First-principles data

| compound | space group | system | functional | result |
|---|---|---|---|---|
| TaAgSe3 | Cmcm | - | r2SCAN | ωp 0.55 eV; Fermi velocity vF (rms) 2.90 ×10⁵ m/s; figure of merit ρ0λ 477 ×10⁻¹⁶ Ω m²; lowest free-carrier plasma energy 0.42 eV; maximum plasma energy ħω_p 0.74 eV; product of bulk resistivity and mean free path (ρ0λ) along the optimal axis 285 ×10⁻¹⁶ Ω m² |
| IrRuV2 | Amm2 | - | r2SCAN | bulk resistivity times mean free path along the axis where the product is largest 21.5 ×10⁻¹⁶ Ω m² |
| Bi2La4SbN2 | C2/m | Sb-121 Mossbauer data | r2SCAN+rVV10 | Sb isomer shift δ (vs. InSb) -0.67 mm/s; quadrupolar coupling constant at the Sb nucleus -23.40 mm/s; Vzz at the Sb nucleus 53.4 ×10²¹ V/m²; electric field gradient asymmetry η at the antimony nucleus 0.07 |
| Ca2Y2Zn3 | R-3m | - | r2SCAN | ωp 2.06 eV; Fermi velocity vF (rms) 3.23 ×10⁵ m/s; figure of merit ρ0λ 41.5 ×10⁻¹⁶ Ω m²; lowest free-carrier plasma energy 1.88 eV; maximum plasma energy ħω_p 2.15 eV; product of bulk resistivity and mean free path (ρ0λ) along the optimal axis 37.2 ×10⁻¹⁶ Ω m² |
| CdSr2O2Cl2 | C2/m | - | r2SCAN | shortest Cd–O bond length 2.02 Å; shortest Sr–O bond length 2.40 Å; shortest Cd–Cl bond length 3.05 Å |
| Sn2CuPtLa | P4/nmm | - | r2SCAN | mean imaginary dielectric constant ε₂ due to interband transitions at wavelengths of 800 to 2500 nm 19 |
| Ga2Na4S5 | P2_1/c | - | r2SCAN | average volume per atom 22 Å^3/atom |
| Ni2IrSb | P4/mmm | - | r2SCAN | Fermi-level DOS including spin-orbit effects 0.50 per eV per atom |
| InZn4Au3La2 | P-4m2 | - | r2SCAN | Fermi-level DOS including spin-orbit effects 0.61 per eV per atom |
| Sn10Rh4Pr5 | P4/mbm | - | r2SCAN | Vzz at the Rh nucleus -3.19 ×10²¹ V/m²; electric field gradient asymmetry η at the rhodium nucleus 0.80 |
| LiPbPuO5 | C2/c | - | r2SCAN+U | mean atoms-in-molecules (AIM) basin volume for Li 3.3 Å3; mean atoms-in-molecules (AIM) basin volume for Pb 23.6 Å3; mean atoms-in-molecules (AIM) basin volume for Pu 13.1 Å3; mean atoms-in-molecules (AIM) basin volume for O 16.4 Å3 |
| WTaCa2O6 | P2_1/c | - | r2SCAN+U | elastic modulus c44 77.7 GPa; elastic modulus c55 64.0 GPa; elastic modulus c66 119 GPa; elastic modulus c15 -6.0 GPa; elastic modulus c25 -12.1 GPa; elastic modulus c35 26.1 GPa |